First-principles data

amorphous Ta70Hf22Nb8 oxide by r2SCAN+rVV10 (remark: a learned potential made the glass; this method failed its lab check; its conductivities tend to be low) => harmonic (Allen-Feldman) thermal conductivity at 100 K 0.360 W m⁻¹ K⁻¹, harmonic (Allen-Feldman) thermal conductivity at 150 K 0.480 W m⁻¹ K⁻¹, harmonic (Allen-Feldman) thermal conductivity at 200 K 0.566 W m⁻¹ K⁻¹, harmonic (Allen-Feldman) thermal conductivity at 250 K 0.630 W m⁻¹ K⁻¹, harmonic (Allen-Feldman) thermal conductivity at 400 K 0.742 W m⁻¹ K⁻¹, harmonic (Allen-Feldman) thermal conductivity at 500 K 0.780 W m⁻¹ K⁻¹